At the PBEsol level, HgWO4 (Cmcm) shows a hole mass (harmonic mean over directions) of 1.570 m_e.